Computed values

CdI2-type IrTe2 by r2SCAN => relative spread of the superconducting gap Δk across the Fermi surface in r2SCAN 31 %, coherence length ξ of the defect-free superconductor calculated with the r2SCAN functional 76 nm, r2SCAN London penetration depth λL in the clean limit 58 nm, twice the first moment of the Eliashberg function α²F(ω) in r2SCAN 137 meV², logarithmic average phonon frequency ω_log 9.2 meV
TiGeTe4 (Cmc21) by AMSET without the carriers' screening of phonons (r2SCAN's bands fitted to HSE06's, with spin-orbit coupling) => relative contribution of polar optical phonons to hole scattering in the pure crystal at 600 K 90 %, p-type power factor anisotropy at 600 K (AMSET, best-axis peak over worst-axis value at the same doping) 63.9, maximum p-type power factor along the best axis at 600 K from AMSET 63.8 μW/(cm K²), AMSET electrical conductivity at 600 K for a hole concentration of 10¹⁹ cm⁻³ 78 S/cm, hole mobility at p = 10¹⁹ cm⁻³ and 600 K (AMSET) 48 cm2/V·s
BiCu7O12 (Im-3) by r2SCAN+U, with PBEsol+U's ε∞ => highest phonon frequency at Γ with the non-analytical term correction 616 cm⁻¹
schafarzikite-type NiSb2O4(100) surface by r2SCAN => surface energy per unit area 0.49 J/m²
Cu2AlBS4 (I-4) by r2SCAN, Reuss's bound at 300 K => bulk modulus (Reuss bound) at room temperature calculated with r²SCAN 98.5 GPa
SrMg2Pd (Cmcm) by optB86b-vdW => volume per atom 24.8 Å3/atom
Zr2Fe3Si (P63/mmc) by r2SCAN+DMFT at 600 K with a fixed double counting => light transmittance τv (metal film, thickness 10 nm, DMFT) 16 %, energy gap of the paramagnetic phase in the DMFT optical-response calculation 0.0 eV, ratio of DMFT to DFT optical spectral weight up to 0.5 eV 86 %, optical absorption coefficient α at λ = 5000 nm (DMFT) 28.3 per μm, DMFT-calculated reflectivity R at λ = 5000 nm 84 %, solar absorptance αs of a planar surface (DMFT) 36.3 %
HfTe3 (P21/m) by Ziman's formula (on r2SCAN's electron-phonon coupling, with PBEsol's spin-orbit correction) => (1/ρ)(dρ/dT) of the phonon-limited resistivity at room temperature in r2SCAN with any SOC correction 0.346 % per K
MnZrO3 (R-3) by r2SCAN+U => shear elastic modulus 56 GPa, E 150 GPa
HfZnGa (P-6m2) by r2SCAN => heat of formation -0.44 eV per atom
Sc3Pt4In (Pmma) by r2SCAN => CIELAB a* − b* -13.7
ScTiSb (P4/nmm) by r2SCAN+rVV10 => density ρ 5.72 g/cm³, decomposition energy ΔEd (compound minus competing phases) -25 meV atom⁻¹, cohesive energy 4.81 eV per atom, density of states at the Fermi level 0.73 per eV per atom
CuGaTeS (Cc) by r2SCANh (remark: without LO-TO splitting) => maximum zone-center phonon frequency (no LO-TO splitting) 329 cm⁻¹
Y2Rh3Ga5 (Ibam) by r2SCAN => volume per atom 17.6 Å3/atom
Na2CuFeO4 (P2/m), gap: own, wavelength: 365, period: 100, width: 30, height: 150 by Meep, on r2SCAN+U => 365 nm extinction ratio as a wire-grid polarizer 7.4 dB, wire-grid transmission for the passed polarisation at 365 nm 66 %
Mg2ZnSeS2 (Cmc21) by r2SCAN+rVV10 => volume per atom 22.5 Å3/atom